MS2 gives Au2 Ce1 Si2 in #139 (in the CeCu2Si2 lattice) a density of states within about 0.2 eV of the Fermi level of 1.049 states/eV per atom.

SevenNet-l3i5 (machine-learned potential) predicts that Mg2 O8 Sr1 Ta2 in #160 has a volume of 14.3 Å³/atom.

PET-OMat-S (machine-learned potential) predicts that Fe2Ni9Cu in P4/mmm has an energy of formation of -0.05 eV/atom.

AK13 predicts that HgO in R3m has a reflectance at 589 nm of 19.41 %, a refractive index at 589 nm of 2.211, an extinction coefficient at 589 nm of 0.815, a refractive index at 193 nm of 1.361 and an extinction coefficient at 193 nm of 0.660. Experiment gives HgO (montroydite, orthorhombic, Pnma) a refractive index of 2.5 (at 589 nm, single value).

HLE17 predicts that Co4 Ni1 Pt2 Rh1 in #123 has a net moment of 1.22 μB/atom.

GLLB-SC gives C4H5N3Se in #2 (in the C4H5N3S lattice) a calculated smallest direct gap of 5.194 eV.

DFT-r2SCAN gives Ca1 O6 Sn1 Ti2 in #99 (remark: doubtful) a mean electron mass of 0.99 m_e.

DFT-HSE06 gives CdAl4As2P2S in Pm (+0.75% biaxial strain in the (001) plane) a calculated smallest direct gap of 2.377 eV, an energy relative to the unstrained cell of 1.213 meV/atom and a mean in-plane stress, positive in tension of 1.217 GPa.

rVV10 gives C4H9Cl2F3O3PSSb in P21/c (remark: without LO-TO splitting) a top optical phonon of 3093 cm-1.

rVV10 gives C18H12F4 in P-1 (-2% uniaxial strain along [010]) an energy relative to the unstrained cell of -0.057 meV/atom and a uniaxial stress, positive in tension of -0.088 GPa.

DFT-HSE06 predicts that Ca1 Pb2 Te3 in #71 (+1% strain along [010], no Poisson relaxation) has a calculated band gap of 1.58 eV.

DFT (LDA) predicts that Co9 Ga2 Zn1 in #123 has a net moment of 1.02 μB/atom.